Simulation summary

## Fr$_{2}$CsI$_{3}$Cl$_{6}$ (No. 12)
DFT-PBEsol results
heat of formation: -1.2 eV atom⁻¹